Simulation summary

According to ωB97X-D3(BJ), the transition state of the gas-phase silylation Ni(Me-amd)2 + Si2H6 → Ni(Me-amd)(SiH3) + SiH3N(C(CH3)(NCH3))(CH3) (singlet path, step 2 of 2; Me-amd: N,N'-dimethylacetamidinate) (remark: spin-contaminated) has a r_Ni–N (bond cleaved in the reaction) of 1.92 angstrom, a Mayer bond index of the Ni-N bond that the reaction cleaves of 0.70, a length of the Si-Si bond cleaved in the reaction of 3.16 angstrom, a Mayer bond order of the Si-Si bond cleaved in the reaction of 0.13, a nickel–silicon distance for the bond that the reaction forms of 2.17 angstrom and a Mayer bond order of the new Ni–Si bond made by the reaction of 0.76.
At the HSE06 level, an O vacancy near the interface of HfO2 on GaN(0001) (1.5 Å into the amorphous HfO2 from interface 2, the N face, (000-1), of GaN against HfO2, at a site bonded to 3 Hf) (remark: one site in one model; the defect moves or rebonds away from this site; this method missed its lab check) shows an effective correlation energy U (negative for negative-U behavior), charge state 0 of 1.68 eV and an effective correlation energy U (negative for negative-U behavior), charge state -1 of 0.12 eV.
At the r2SCAN molecular dynamics level, a primary knock-on nitrogen atom in GaN in P63mc, No. 186 (wurtzite structure, bonded to 4 Ga, 192-atom cell at 0 K, kicked along [0.45 -1 0.55 0.56], 32° from pointing at a bonded neighbour, on a line that passes 1.0 Å from the Ga atom 1.6 Å ahead) (remark: not checked against measurements) shows a displacement threshold T_d for residual damage of any type of 15.0 eV and a displacement threshold energy E_d for creating a Frenkel pair of any atom of 15.0 eV.
According to r2SCAN-D4//rev-vdW-DF2, gaseous Zn4(C5H9O2)4(Et)4 in the saturated vapor over solid Zn4(C5H9O2)4(Et)4 (C5H9O2 has SMILES [O-]CC1CCCO1) (molecular crystal, space group I41/a, 2 formula units per primitive cell) (remark: the same calculation in rev-vdW-DF2 missed its lab check on differences between like compounds; melting and decomposition are ignored; this method overstates metal-organics' vapor pressures, on average over tenfold) has a mole fraction in the saturated vapor at a total pressure of 1 Torr of 0.91.
At the rev-vdW-DF2 level, AbbA/AcB-stacked SnSSe over GaSe (Se, Sn and S planes from the bottom up) (sites lettered from the bottom, anions in capitals, strained to a common lattice) (remark: not checked against measurements) shows an electrostatic potential step Δφ across the slab (vacuum above minus below) of -390.3 mV.
According to PBEsol, La,F-codoped polar orthorhombic Hf0.5Zr0.5O2 (Pca2₁) with La on 3.12% of cation sites and F on 1.56% of anion sites (stress-free, one quasi-random Zr16Hf15LaO63F cell, uniform polarization reversal with oxygen crossing the cation planes, through Pbcm) (remark: the same calculation in r2SCAN+rVV10 missed its lab check; real films switch at far lower fields) has an intrinsic coercive field from the maximum slope of the switching path, forward of 15.8 MV/cm and a backward intrinsic coercive field (maximum-slope estimate from the switching path) of 15.9 MV/cm.
At the rev-vdW-DF2 level, Co(Me-amd)2 adsorbed on Co/Si-terminated CoSi(100) precovered with 20.5 Co per nm² (1.56 nm² cell, Me-amd: N,N'-dimethylacetamidinate) shows a minimum Co(ads)-Co(surf) bond distance of 2.32 angstrom, a closest N(ads)–Co(surf) contact of 1.94 angstrom, a d_max(C-N) within the adsorbate of 1.48 angstrom, a maximum C–C bond distance in the adsorbate of 1.51 angstrom and a d_max(Co-N) within the adsorbate of 2.04 angstrom.
According to LAK on r2SCAN geometries, a Zn atom (bonded to 4 O; 2.85 Å from the defect) at interstitial H (charge -1; as a hydroxyl; nearest metals Zn at 2.3 Å, Zn at 2.4 Å, Ga at 2.6 Å, Zn at 2.9 Å and Ga at 2.9 Å) in amorphous Ga-Zn oxide (Ga:Zn = 1:1) (remark: such values missed their lab check; a learned potential made the glass; metals trap two of the electrons; includes a lasting rearrangement of the glass) has a ⁶⁷Zn quadrupole coupling constant (C_Q) of 23.2 MHz.
According to r2SCAN, Sb-site-doped InSb (F-43m) with 4.5×10²⁰ C atoms per cm³ (3.12% of that sublattice) (periodic array of neutral dopants, at the undoped r2SCAN+rVV10 lattice) (remark: the same calculation in HSE06 missed its lab check) has an effect of spin-orbit interaction on the optical effective mass m*_opt (pure host, rigid bands, equal hole count) of 25 %.
At the HSE06 ΔSCF on r2SCAN+rVV10 geometries level, an N atom (in C6H16HfN2; bonded to 2 C and Hf, and to Ga of the surface) of the adsorbed product of the step O-H* + O-Hf(NEtMe)3* → (O)2Hf(NEtMe)2* + HNEtMe (earlier: Hf(NEtMe)4 binds at O-H and loses NEtMe as HNEtMe) on amorphous InGaZnO4 with 6.9 OH per nm² (coverage 0.86 per nm²) (remark: not checked against measurements; one small patch, and a learned potential made the glass; the surface is metastable, as it has a lower form; the product may have lower forms) shows a N 1s core-electron binding energy (CEBE) relative to that of N with 2 C and one Hf as bonded neighbors in the free TEMAH molecule of 1.17 eV.
At the r2SCAN+rVV10 level, an N atom (bonded to 2 C and Hf) of intact adsorbed Hf(NMe2)4 on AlN(0001) surface with 3/4 of the topmost Al atoms terminated by OH and the remaining 1/4 by H2O (coverage 1.00 per nm²) (remark: the slab has an unscreened polarization field; the surface is metastable, as it has a lower form; at best metastable, as a reacted form is lower) shows a distance from N to its nearest bonded C neighbour of 1.44 angstrom, a max. N-C bond distance of 1.45 angstrom, a r(N-Hf) of 2.06 angstrom and a Δz above the uppermost heavy atom of the adsorbate-free surface of 4.5 angstrom.
According to HISS, the Ge_C–H_i pair in C in Fd-3m, No. 227 (net spin 0 μB at charge +1 and 1 μB at charge 0) (remark: it has rearranged away from the named sites; the pair isn't bound at some charges; this method missed its lab check) has a (+/0) charge transition level above the VBM of 1.68 eV and a (+/0) charge transition level below the CBM of 4.34 eV.
According to HSE06 on r2SCAN geometries, a Ga atom (bonded to 4 O; 2.75 Å from the defect) at interstitial H (charge -1; as a hydroxyl; nearest metals Ga at 2.2 Å, Ga at 2.7 Å, Ga at 2.7 Å, Ga at 2.8 Å and In at 3.0 Å) in amorphous indium gallium zinc oxide with an atomic ratio of In:Ga:Zn = 1:4:1 (remark: such values missed their lab check; a learned potential made the glass; metals trap two of the electrons, and in HSE06 such forms are almost never as stable as charge +1; includes a lasting rearrangement of the glass) has a ⁷¹Ga quadrupole coupling C_Q (eQV_zz/h) of -17.5 MHz.
According to HSE06, the Au_Si–Sn_Si pair in Si (charge +1, spin 1, about C3v symmetry, nucleus: Sn with 3 Si at 2.54 Å and 1 Au at 2.70 Å, part of the defect, 2.7 Å from the atom with the most spin) (remark: the ground state is unsure; rough, as it's sensitive to the k-mesh; the isotropic part lacks core polarization) has a Fermi contact term of the ¹¹⁹Sn hyperfine interaction of 57.9 MHz and a ¹¹⁹Sn dipolar hyperfine coupling T (A∥ = a_iso + 2T) of 4.72 MHz.
At the ωB97X-D3(BJ) level, the gas-phase product complex Nb(N(CH3)2)4Cl·HN(CH3)2 from the protonolysis Nb(N(CH3)2)5 + HCl (singlet) shows a S_rel (298 K, 1 bar, separated reactants as zero) of -160.7 J/(mol K) and a Hirshfeld partial charge summed over the first reactant's atoms of 0.21 e.
At the rev-vdW-DF2 level, stepped Ru(10-15) with one Ru atom at a depth of 2.3 Å replaced by Mg shows a vertical position of Mg above the clean surface's outermost atoms of -2.35 angstrom, an off-center displacement of Mg of 0.07 angstrom, a nearest-neighbor Mg–Ru distance of 2.61 angstrom, a Bader charge on Mg of 1.50 e and a greatest distance moved by a host atom of 0.11 angstrom.
At the HISS level, interstitial Cl near the interface of HfO2/SiO2 on Si(001) (model 2) (1.7 Å into the amorphous SiO2 from interface 4, the lower (001) face of Si against SiO2, bonded to 1 Si at charge +1, bonded to 1 Hf + 1 Si at charge -1, Fermi level at the VBM of Si, against Cl2 molecules) (remark: one site in one model; its rebonding leaves an atom further out short of a bond; not checked against measurements) shows a formation energy of the 0 charge state of -0.67 eV.
According to PBEsol on r2SCAN geometries, Be_Nb in Nb2N in P-31m, No. 162 (rich limits set by the pure elements or spontaneous vacancies, ignoring other compounds) (remark: not checked against measurements) has a solution energy of Be under Nb-rich conditions, relative to bulk Be of 2.41 eV and a solution energy of Be under N-rich conditions, relative to bulk Be of 0.80 eV.
At the optB88-vdW//rev-vdW-DF2 level, the dissociation of adsorbed CH3CH2OH into adsorbed CH3CHOH and H on Mo(110) with 1.7 preadsorbed ethylbenzene molecules per nm² (1.75 nm² cell, PhEt: ethylbenzene) (remark: not checked against measurements; the search may have missed a lower arrangement of the layer) shows a reaction energy relative to isolated adsorbed species, without coadsorbate interactions of -0.34 eV.
According to B3LYP-D4/C-PCM with no outer waters, the aqueous [Au(C2H7NO)2(H2O)]³⁺ ion (square planar, singlet, ligand bound by 1 alcohol OH and 2 amine N, protonated at alcohol O and coordinated alcohol O; ligand, in any protonation state: ethanolamine) has an Au–N(amine) distance of 2.040 angstrom, a bond length from Au to the ligand's alcohol OH of 2.059 angstrom and a bond length R(Au–OH₂) of 2.039 angstrom.
At the rev-vdW-DF2 level, an ordered monolayer of the phosphonic acid C4H11O3P (R-PO(OH)2 → RPO3H* + H*, R = butyl, H* on a surface anion) on clean (001) surface of monoclinic ZrO2 (remark: this kind of calculation missed its lab check; at one density or more, protons moved, so the layer isn't quite the equation's product; at one density or more, includes a rearrangement of the surface) shows a packing density with the lower energy per molecule (2.48 vs. 3.73) of 2.48 molecules/nm².
At the HSE06+D3(BJ) level, a W vacancy near the interface of amorphous HfO2 on monolayer WS2 (3.1 Å into the monolayer WS2 from interface 2, at a site bonded to 6 S) (remark: one site in one model; the carrier is trapped on other atoms nearby) shows a total spin moment in charge state -2 of 2 Bohr magnetons, a shortest S···S separation across the vacancy, charge state -2 of 3.06 angstrom and a largest atomic Hirshfeld spin population, on W, charge state -2 of 0.28 Bohr magnetons.
At the r2SCAN on HSE06 geometries level, Cu_Mg in MgO (charge +1, spin 1, about Oh symmetry, nucleus: Mg with 6 O at 2.08 to 2.11 Å, 2.98 Å from the atom with the most spin, mean of 12 alike) (remark: the isotropic part lacks core polarization) shows an isotropic part of the ²⁵Mg hyperfine tensor of 0.47 MHz and an axial component b of the ²⁵Mg hyperfine tensor (A_∥ = A_iso + 2b) of -0.11 MHz.
At the r2SCAN on HSE06 geometries level, Ag_Si in beta-Si3N4 (charge -1, spin 1, about Cs symmetry, nucleus: N with 2 Si at 1.64 to 1.66 Å and 1 Ag at 2.02 Å, 2.02 Å from the atom with the most spin, mean of 2 alike) shows a C_Q(¹⁴N) of -1.46 MHz and a site spin magnetisation (Voronoi-cell integration) of 0.179 electrons.